Within PBEsol, TiCu [R-3m] is found to have a D(EF) of 1.135 states/eV per atom, a Fermi-surface average of vF of 3.670 10⁵ m/s and a ΔE (vs. P-6m2 phase) of 5.36 meV per atom.
GaAlNP [#25] was studied in revPBE, where its D(EF) equals 0.024 states/eV per atom.
Within r2SCAN, BaSrV2O6 [P4/mmm] is found to have a D(EF) of 0.355 states/eV per atom.
Within PBE, AuAgHg2 [#25] (-2.25% biaxial strain in the (001) plane) is found to have a D(EF) of 0.321 states/eV per atom.
Within LDA, NbMoSe3S [#156] (+1.5% biaxial strain in the (0001) plane) is found to have a D(EF) of 0.517 states/eV per atom.
Within AM05, AuHgSn8 [#21] (remark: doubtful) is found to have a D(EF) of 0.304 states/eV per atom.
ZnSiPBi [#160] (at 2 GPa) was studied in PBE (remark: doubtful: the k-mesh, or the interpolation on it, may be too coarse), where its D(EF) equals 0.626 states/eV per atom and its Fermi-surface average of vF equals 5.280 10⁵ m/s.
Within PBE+D3(BJ), Au2BrI [#38] (+2% biaxial strain in the (010) plane, other dimensions held) is found to have a D(EF) of 0.087 states/eV per atom and an average of the two in-plane principal stresses (tension taken as positive) of 1.842 GPa.
Within rSCAN, TiAg [#129] is found to have a D(EF) of 0.566 states/eV per atom and a Fermi-surface average of vF of 3.936 10⁵ m/s.
Within PBE, VNbN2 [#187] (+3% biaxial strain in the (11-20) plane) is found to have a D(EF) of 0.287 states/eV per atom, a Fermi-surface average of vF of 2.926 10⁵ m/s, an energy relative to the unstrained structure of 33.43 meV per atom and an average of the two in-plane principal stresses (tension taken as positive) of 17.80 GPa.
TiNbSe4 [#65] was studied in PBEsol, where its D(EF) equals 0.513 states/eV per atom.
YNbC2 [#166] was studied in PBEsol, where its D(EF) equals 0.177 states/eV per atom and its Fermi-surface average of vF equals 5.174 10⁵ m/s.
elemental manganese [#229] was studied in rSCAN, where its D(EF) equals 1.889 states/eV per atom and its Fermi-surface average of vF equals 3.649 10⁵ m/s.
Within r2SCAN, bismuth orthovanadate [#115] (at 5 GPa) is found to have a D(EF) of 0.203 states/eV per atom.
elemental tin [#194] was studied in PBE, where its D(EF) equals 0.036 states/eV per atom.
LaYPt4Ga4 [#99] (at 4 GPa) was studied in PBEsol (remark: doubtful), where its D(EF) equals 0.608 states/eV per atom.
EuCdTi2O6 [#225] (at 12 GPa) was studied in PBEsol, where its D(EF) equals 0.447 states/eV per atom, its spin polarisation near the Fermi level equals 85.94 % and its largest local magnetic moment (spin contribution) equals 6.417 Bohr magnetons.
Co4FePt3 [#139] was studied in PBEsol (remark: doubtful), where its D(EF) equals 1.141 states/eV per atom and its spin polarisation near the Fermi level equals -71.32 %.
Within WC, In4Sb3I3 [P2/m] (-0.75% biaxial strain in the (001) plane) is found to have a D(EF) of 0.350 states/eV per atom, an energy relative to the unstrained structure of 0.460 meV per atom and an average of the two in-plane principal stresses (tension taken as positive) of -0.348 GPa.
Within SCAN, WReS2Se2 [#187] (at 6 GPa) (remark: doubtful) is found to have a D(EF) of 0.306 states/eV per atom.
PdPtGe2 [#99] was studied in PBE, where its D(EF) equals 0.160 states/eV per atom and its Fermi-surface average of vF equals 9.484 10⁵ m/s.
Y6SiC2Pb [P4/mmm] was studied in PBE, where its D(EF) equals 0.424 states/eV per atom.
Within LDA, CuGaTi2S6 [#123] (remark: doubtful) is found to have a D(EF) of 0.433 states/eV per atom.
Within PBE+U, La2NiZnS6 [#148] is found to have a D(EF) of 0.378 states/eV per atom.